Calculated properties

We ran transition-state theory on optB88-vdW//r2SCAN+rVV10 (no better than guessing on published processes) on the initial uptake of isopropoxodimethylaluminium after the inhibitor aniline (100 Pa; a full layer wherever it stays) on clean tungsten (110) versus OH-terminated amorphous SiO2 (4.1 OH/nm²) (precursor pressure of 10 Pa) (remark: r2SCAN+rVV10 missed its lab check on sticking probabilities; first steps on ideal surfaces, not a film's selectivity; one patch of a glass that a learned potential made; the limits are for a further step that takes 1 s or no time; the reference surface relaxed to a lower form; the slab has a lower form; this approach missed its lab check on selectivity; uptake on SiO2 may be too high; uptake on W(110) is rough) and found that its log10 uptake-rate ratio, W(110) over SiO2, at 150 °C (lower bound) is -1.5, its log10 uptake-rate ratio, W(110) over SiO2, at 250 °C (lower bound) is -5.1, its log10 uptake-rate ratio, W(110) over SiO2, at 350 °C (lower bound) is -7.4, its orders of magnitude by which uptake on W(110) is faster than on SiO2 at 150 °C, upper limit is 0.0, its orders of magnitude by which uptake on W(110) is faster than on SiO2 at 250 °C, upper limit is 0.0 and its orders of magnitude by which uptake on W(110) is faster than on SiO2 at 350 °C, upper limit is 0.0.